- the reaction BH3* → BH2* + H* on Rh(211) precovered with 5.6 Cl per nm², 1.07 nm² cell: rev-vdW-DF2 (remark: this method missed its lab check on clean surfaces' barriers) activation barrier from the adsorbed reactant 0.12 eV, reverse activation barrier from the separately adsorbed products 0.51 eV, energy of the transition state less that on the clean surface, both relative to the gas 0.70 eV
- Si (elemental silicon), In-Te pair (In_Si–Te_Si), overall spin moment 0 μB when the defect charge is +1, 1 μB when it is 0: DFT-r2SCAN (remark: depends on the cell's size; from an extrapolated curve; such barriers missed their lab check, and real ones can be far lower) classical capture barrier from the configuration-coordinate curves (hole capture at charge 0) 1.89 eV
- amorphous oxide of In and Ga in the atomic ratio 1:1, 12 non-hydroxyl O atoms (those within 4 Å of the defect) at interstitial H (charge -1; as a hydroxyl; nearest metals Ga at 2.6 Å, In at 2.7 Å, In at 2.9 Å, In at 2.9 Å and Ga at 2.9 Å): DFT-r2SCAN (remark: not checked against measurements; a learned potential made the glass; metals trap two of the electrons, and in HSE06 such forms are almost never as stable as charge +1; without the cell's charged background, about 0.2 eV higher per unit of positive charge) mean initial-state O 1s binding-energy shift (relative to the same atoms without the defect) -0.04 eV
- quartz (silicon(IV) oxide) (space group #154), S-vacancy pair (S_O–V_Si), charge +1, spin 1/2, about C1 symmetry, nucleus: O with 2 Si at 1.61 to 1.62 Å, 3.5 Å from the atom with the most spin: DD-PBE0 on HSE06 geometries (remark: this charge is never the stable one) isotropic ¹⁷O hyperfine coupling a -5.91 MHz, axial ¹⁷O hyperfine coupling b (A∥ = a + 2b) -0.88 MHz, quadrupole coupling eQVzz/h of ¹⁷O -5.54 MHz, net spin on the atom (in its Voronoi cell) 0.012 electrons
- a-InGaZnO (In:Ga:Zn = 3:1:1), O atom (of those within 4 Å) whose 1s level changes most at an O vacancy holding two H (charge 0): DFT-r2SCAN (remark: such values missed their lab check; a learned potential made the glass; some sites aren't minima in HSE06; some sites include a lasting rearrangement of the glass) size of the quadrupole coupling C_Q of ¹⁷O (mean over 8 sites) 3.66 MHz, size of the quadrupole coupling C_Q of ¹⁷O (lowest of 8 sites) 2.25 MHz, size of the quadrupole coupling C_Q of ¹⁷O (highest of 8 sites) 5.72 MHz, scatter (1σ) of the size of the quadrupole coupling C_Q of ¹⁷O (over 8 sites) 1.22 MHz
- protolytic elimination of CH₄ from W(CH₃)₆ + CH₃OH to form W(CH₃O)(CH₃)₅ in the gas phase: r2SCAN-D4//ωB97X-D3(BJ) (remark: the same calculation in ωB97M-V missed its lab check on activation energies) activation enthalpy at 298 K (from separated reactants, singlet path) 27.1 kJ/mol
- Si₃N₄/Al₀.₂₅Ga₀.₇₅N system (polar Al₀.₂₅Ga₀.₇₅N orientations), Si atom (bonded to 3 N at 1.75 to 1.85 Å and 2 Si at 2.28 to 2.48 Å; 1.3 Å from the defect's centre; 4.7 Å into the amorphous Si3N4 from the interface at the N face (000-1) of Al0.25Ga0.75N) at an N vacancy (charge -1; 5.3 Å into the amorphous Si3N4 from the interface at the N face (000-1) of Al0.25Ga0.75N) in a stack: r2SCAN ΔSCF on HSE06 geometries (remark: atoms' shifts narrowly missed their lab check; one small model of the interface; the frozen core made Si's shifts 12% too large in test molecules) core-level Si 2p binding-energy shift (relative to the mean line inside the amorphous Si3N4 without the defect) -1.95 eV
- normal spinel magnesium aluminium oxide, Br replacing O (Br_O): DFT-HSE06 (remark: a charge may not be stable; the carriers may be the host's own; a further charge may be stable; this method missed its lab check) highest stable charge 2 e
- AlN (aluminium nitride), Li-Mg pair (Li_Al–Mg_Al), charge 0, spin 3/2, about Cs symmetry, nucleus: Al with 4 N at 1.87 to 1.89 Å, 3.74 Å from the atom with the most spin, mean of 2 alike: r2SCAN on HSE06 geometries (remark: the isotropic part lacks core polarization) isotropic ²⁷Al hyperfine coupling a -8.68 MHz, axial ²⁷Al hyperfine coupling b (A∥ = a + 2b) 0.29 MHz
- rhombohedral LaAlO3 (space group R-3c), Si on Al's site next to a vacancy of La, charge -2, C1 symmetry: DFT-r2SCAN mean distance from Si to 3 O neighbours (for the defect's Si) 1.787 Å, net spin moment 0 μB
- β-Si₃N₄(0001) with mixed NH₂ (6.0 per nm²) and NH (6.0 per nm²) termination, reaction N-H* + HfBr4 → N-HfBr3* + HBr (first ligand exchange), 1.50 nm² surface cell: RPBE//r2SCAN+rVV10 (remark: r2SCAN+rVV10 missed its lab check on barriers; a lower path may exist) activation barrier (largest rise from a minimum to a saddle) 0.97 eV
- IrSi (iridium monosilicide) (space group #62), V_Ir–P complex, P coordinated by 5 Ir, one Si displaced from its lattice site onto the Ir sublattice: DFT-r2SCAN shortest P-Ir distance 2.30 Å, distance of P from the nearest ideal Si site (a vacated one) 0.37 Å
- a-InGaZnO (In:Ga:Zn = 1:2:1), Ga atom (bonded to 5 O and 1 H; to 5 O without the defect; 2.11 Å from the defect) at an O vacancy with one H 3.9 Å away (charge -1; as H on metal; the missing O was bonded to 1 In and 2 Ga; the metals nearest to the vacant site are In at 1.4 Å, Ga at 1.7 Å, Zn at 2.2 Å, Ga at 2.8 Å and Zn at 3.6 Å): LAK on r2SCAN geometries (remark: such values missed their lab check; a learned potential made the glass; metals trap two of the electrons, and in HSE06 such forms are almost never as stable as charge +1) quadrupole coupling C_Q of ⁷¹Ga 20.5 MHz
- reaction CuI* + H* → Cu* + HI* on Al-terminated θ-CuAl2(001) precovered with 19.2 H per nm², surface cell area 1.46 nm²: harmonic transition-state theory on RPBE//rev-vdW-DF2 (remark: the surface itself rearranges; the layer rearranges into a higher form than its reference, and a lower one may exist; the path's real top is probably higher; only an estimate, as no saddle converged) log10 of the backward rate constant in s⁻¹ (300 °C, per site at unit coverages) 4.9
- BaF₂ (barium difluoride) (space group #225), fluorite structure, uniaxial tension along [111], all other stress components relaxed: HSE06 on r2SCAN geometries (remark: on a coarse k-mesh that may miss the band edges) band gap (at r2SCAN's highest stress) 8.45 eV
- CoCl₂(101̄4) with a single CoCl₂ unit added, reaction Co* + Cl* + H(Me2amd)(g) → Co(Me2amd)* + HCl(g) (Me2amd = N,N'-dimethylacetamidinate) at the added Co atom (originally bonded to 4 Cl), 1.49 nm² surface cell: RPBE//r2SCAN+rVV10 (remark: not checked against measurements; another spin state is close in energy; its electronic state is in doubt) reaction energy of the ligand's uptake 0.27 eV
- the reaction Ru(acac)2(CO)2* → Ru(CH3C(O)CC(CH3)O)(acac)(CO)2* + H* on Al-terminated RuAl(100) precovered with 22.3 Ru per nm², 1.61 nm² cell, acac: acetylacetonate: optB88-vdW//rev-vdW-DF2 (remark: the same calculation in rev-vdW-DF2 missed its lab check on clean surfaces' barriers; the program warned about an electronic state; the search may have missed a lower arrangement of the layer) activation barrier from the adsorbed reactant 0.88 eV, energy of the transition state relative to the gas-phase reactant -4.29 eV
- the aqueous cleavage of the Si-O bond of Si(OH)3-OPO(OH)2 (a cluster model of phosphosilicate glass) by water (helped by H3PO4), 3 further explicit waters, etchant at 1 mol/L, associative path: ωB97M-V/SMD//B3LYP-D4 (remark: this method missed its lab check) electronic energy of the product complex relative to the separated reactants -76.7 kJ/mol
- h-La₂O₃(0001), bare, etch step *OH + *OH → *O + H2O(g) (H2O forming from OH and a neighbouring OH; once the site has reacted with 2 HCl), 1.20 nm² surface cell: r2SCAN+rVV10 (remark: other bonds change too; the initial surface may have a lower form) zero-point correction to the activation barrier -0.06 eV, zero-point correction to the reaction energy (to the separated products) -0.06 eV
- monoclinic hafnium(IV) oxide, Nb-H pair (Nb_Hf–Hᵢ), ground-state structure at each charge state q: DFT-HSE06 (remark: not checked against measurements) transition level above valence band (0/-1) 4.26 eV, pressure coefficient of the transition level's height above the valence band (0/-1) 19 meV/GPa, pressure coefficient of the transition level's depth below the conduction band (0/-1) -18 meV/GPa
- alpha-Al2O3 (space group R-3c), Ga on Al's site next to Mg on Al's site, charge +2, spin 3/2, about C1 symmetry, nucleus: Mg with 6 O at 1.89 to 2.22 Å, part of the defect, 3.25 Å from the atom with the most spin: DD-PBE0 on HSE06 geometries quadrupole coupling eQVzz/h of ²⁵Mg 14.9 MHz, net spin on the atom (in its Voronoi cell) -0.003 electrons
- BAs (F-43m) with Ge on 3.12% of the B sites (1.1×10²¹ cm⁻³), periodic array of neutral dopants, at the undoped r2SCAN lattice, no spin-orbit coupling: DFT-r2SCAN (remark: not checked against measurements) Fermi level above the conduction band edge 0.279 eV
- short-circuited TiN(111)/Hf₀.₅Zr₀.₅O₂(001)/TiN(111) capacitor with a polar Pca2_1 film and Ti-terminated electrodes, 8 cation planes thick, ordered alloy, rock-salt TiN strained to fit the film, abrupt single-domain model, polarization counted from cubic fluorite, with Mo in place of the metal of the electrode's first plane at its top interface, at the bottom electrode: PBEsol with a finer k-mesh on r2SCAN+rVV10 geometries (remark: the same calculation in r2SCAN+rVV10 missed its lab check; includes any change in the interface's bonding) change in the electron barrier on polarization switching (pointing away from the electrode minus toward it) 0.51 eV
- amorphous Ga-Zn oxide (Ga:Zn = 1:1), O atom (of a hydroxyl; neighbours Zn at 1.92 Å (which has 4 O), Zn at 2.11 Å (4 O), Zn at 2.21 Å (4 O); H at 0.976 Å; 0.98 Å from the defect) at interstitial H (charge +1; as a hydroxyl; nearest metals Zn at 2.4 Å, Zn at 2.4 Å, Zn at 2.4 Å, Zn at 2.7 Å and Ga at 2.7 Å): r2SCAN with a full core hole (remark: such values missed their lab check; a learned potential made the glass) shift of the onset of the O K-edge absorption (relative to the same atom without the defect) 1.86 eV, shift of the centroid of the O K-edge absorption (relative to the same atom without the defect) 0.93 eV